free-standing SnO2(101) thin film (rutile, P42/mnm, 6 cation layers), with 1 × (O added as a peroxide) on each face per 27 Å² cell / r2SCAN+rVV10 (remark: not checked against measurements) / spacing between cation layers 1 and 2 (counted from the surface, mean of both faces) 2.629 Å / spacing between cation layers 2 and 3 (counted from the surface, mean of both faces) 2.661 Å / spacing between cation layers 3 and 4 (counted from the surface, mean of both faces) 2.652 Å
melt-quenched amorphous InGaZnO4 (quench rate 3 K/ps), H atom (no metal; nearest O at 2.88 and 2.93 Å; H at 0.767 Å) at an O vacancy holding two H (charge +1; as H2; the missing O was bonded to 1 In, 1 Ga and 1 Zn; nearest metals In at 2.1 Å, Zn at 2.4 Å, Zn at 2.9 Å, Ga at 3.0 Å and Ga at 3.2 Å) / DFT-r2SCAN (remark: a learned potential made the glass; it may ionize in a larger cell; this form is never the stable one in HSE06) / net s spin on the atom (in its PAW sphere) -0.007 electrons